When Nb2Ru3Ni3Al4 in P1 is calculated with BEEF-vdW, the density of states N(E) averaged over approximately EF ± 0.4 eV is 0.563 states/eV per atom.
We ran HSE06 on a Sn_Al center (6-fold site) in Y-Ag-Al compound Y3Ag2Al7 in C2/m, monoclinic (1 in 21) and found that its density of states N(E) averaged over approximately EF ± 0.4 eV is 0.267 states/eV per atom.
When a N_S center (site 2 of 2) in Hf3TiS4Se4 in P-3m1, trigonal (1 in 12) is calculated with rVV10, the density of states N(E) averaged over approximately EF ± 0.4 eV is 0.219 states/eV per atom.
When a neutral V_Zn center in Ni-Au-Zn compound NiAu2Zn in P4/mmm, tetragonal (32-atom cell) is calculated with r2SCAN (remark: doubtful), the density of states N(E) averaged over approximately EF ± 0.4 eV is 0.476 states/eV per atom.
When a neutral Fe_Ge center in hafnium iron germanide (HfFeGe) in P4/nmm, tetragonal (24-atom cell) is calculated with PBEsol (remark: doubtful: the average over energy may be far from the value at the Fermi level itself, and can even change the other way), the density of states N(E) averaged over approximately EF ± 0.4 eV is 0.853 states/eV per atom.
We ran BLYP on the Fe-Ir-Ni compound FeIr2Ni8 in C2/m, monoclinic and found that its density of states N(E) averaged over approximately EF ± 0.4 eV is 1.310 states/eV per atom, its spin polarisation in the vicinity of the Fermi level is -26.19 % and its largest single-site spin moment (m_max) is 2.841 μ_B.
When Zr2Ti2CrN5 in R3m is calculated with r2SCAN, the density of states N(E) averaged over approximately EF ± 0.4 eV is 0.332 states/eV per atom, the spin polarisation in the vicinity of the Fermi level is -7.28 % and the largest single-site spin moment (m_max) is 2.418 μ_B.
We ran HSE06 on Co3NiAs3S5 in R3, rhombohedral and found that its density of states N(E) averaged over approximately EF ± 0.4 eV is 0.436 states/eV per atom.
When a neutral V_Si center in scandium iron silicide (ScFe4Si2) in P4_2/mnm, tetragonal (28-atom cell) is calculated with r2SCAN, the density of states N(E) averaged over approximately EF ± 0.4 eV is 0.751 states/eV per atom, the spin polarisation in the vicinity of the Fermi level is -20.86 %, the M_tot per cell is 29.29 μ_B and the largest single-site spin moment (m_max) is 2.382 μ_B.
When Ga substituting for Al (site 1 of 2) in Cu3Al in P3m1 (12.5% Ga) is calculated with r2SCAN (remark: doubtful: the k-mesh, or the interpolation on it, may be too coarse), the density of states N(E) averaged over approximately EF ± 0.4 eV is 0.281 states/eV per atom.
When a neutral In vacancy (next to 3 Ca, 6 In and 3 Pd) in CaPdIn4 in P21/m (24-atom cell) is calculated with r2SCAN, the density of states N(E) averaged over approximately EF ± 0.4 eV is 0.411 states/eV per atom.
When Nb3Mo5CN7 in Pm, monoclinic is calculated with HISS, the density of states N(E) averaged over approximately EF ± 0.4 eV is 0.209 states/eV per atom.
We ran LDA on a neutral Ti vacancy (site 5 of 5) in ZrTi7C4 in Pm (36-atom cell) and found that its density of states N(E) averaged over approximately EF ± 0.4 eV is 0.682 states/eV per atom.
When a Si_Cu center in infinite-layer CaCuO2 (1 in 8) is calculated with PBEsol, the density of states N(E) averaged over approximately EF ± 0.4 eV is 0.222 states/eV per atom.
We ran r²SCAN-L on gold tin antimonide (AuSn4Sb) in C2/c, monoclinic and found that its density of states N(E) averaged over approximately EF ± 0.4 eV is 0.481 states/eV per atom.
When a Sb_Mn center in B2 MnPd (1 in 16) is calculated with optPBE-vdW, the density of states N(E) averaged over approximately EF ± 0.4 eV is 0.630 states/eV per atom, the spin polarisation in the vicinity of the Fermi level is -2.11 %, the M_tot per cell is 3.484 μ_B and the largest single-site spin moment (m_max) is 3.806 μ_B.
When a neutral V_Al center (site 2 of 3) in Fe-Ir-Al compound FeIr4Al3 in P4/mmm, tetragonal (32-atom cell) is calculated with HSE06, the density of states N(E) averaged over approximately EF ± 0.4 eV is 0.125 states/eV per atom, the spin polarisation in the vicinity of the Fermi level is 29.42 %, the M_tot per cell is 17.9 μ_B and the largest single-site spin moment (m_max) is 3.697 μ_B.
We ran vdW-DF2 on ordered Sc1.5Al0.5N in P6_3/mmc, hexagonal and found that its density of states N(E) averaged over approximately EF ± 0.4 eV is 0.370 states/eV per atom.
We ran PBEsol on a neutral Sn vacancy in Ca3PtGa3Sn2 in P31m (27-atom cell) and found that its density of states N(E) averaged over approximately EF ± 0.4 eV is 0.363 states/eV per atom.
When a sheet of InSb2Te4 is calculated with HSE06, the density of states N(E) averaged over approximately EF ± 0.4 eV is 0.329 states/eV per atom.
When a neutral V_Mn center in yttrium manganese germanide (YMnGe) in Pnma, orthorhombic (24-atom cell) is calculated with r2SCAN, the density of states N(E) averaged over approximately EF ± 0.4 eV is 0.548 states/eV per atom, the spin polarisation in the vicinity of the Fermi level is -10.94 %, the M_tot per cell is 3.524 μ_B and the largest single-site spin moment (m_max) is 3.953 μ_B.
We ran PBEsol on a Cu_Zn center (14-fold site) in iridium zinc silicide (Ir4Zn3Si) in I4/mmm, tetragonal (1 in 12) and found that its density of states N(E) averaged over approximately EF ± 0.4 eV is 0.389 states/eV per atom.
We ran BLYP on the Ca-Pd-Al compound CaPd4Al6 in P-6m2, hexagonal and found that its density of states N(E) averaged over approximately EF ± 0.4 eV is 0.349 states/eV per atom.
When an Y_La center in La-Rh-Co compound La6RhCo2 in P-31m, trigonal (1 in 18) is calculated with PBEsol, the density of states N(E) averaged over approximately EF ± 0.4 eV is 0.971 states/eV per atom.